Calculated properties

HSE gives Ti2Ga in Cmcm a theoretical electronic band gap of 0.00 eV.

GGA-PBEsol predicts that the (010) Ba6PtS5 surface in C2/m, monoclinic (thickness t = 6.7 Å) has an EA of 2.69 eV.

GGA-PBEsol predicts that a neutral Ni antisite on the Al site in LaNi2Al3 in P6/mmm, hexagonal (36-site supercell, all Δμ = 0 relative to the elemental phases) has a formation energy of 0.61 eV.

r²SCAN gives the (100) PtAuCuIn surface in I-4m2, tetragonal (thickness t = 4.0 Å) a mean NN distance of 2.604 angstrom, a slab thickness between the outermost nuclei of 2.907 angstrom and a min. internuclear distance of 2.532 angstrom.